compound & system & functional & remark & log10 K$_{assoc}$ at T = 25 °C \\
\hline
solution-phase equilibrium C$_4$H$_{13}$N$_3$ + [Ni(H$_2$O)$_6$]²⁺ ⇌ [Ni(C$_4$H$_{13}$N$_3$)(H$_2$O)$_3$]²⁺ + 3 H$_2$O (solvent: water) & ligand, in any protonation state: diethylenetriamine & r²SCAN-D4/SMD//B3LYP-D4 with no outer waters & the same calculation in ωB97M-V/SMD missed its lab check; the method's mean absolute error on like measurements is 8.8 log units & 21.5 \\